Na2Ta4O11 (R-3c)
functional: r2SCANh
net moment: 0.00 μB per atom

Fe$_{14}$O$_{15}$ (P$\bar{1}$, triclinic)
functional: r2SCAN+U
bulk modulus: 170 GPa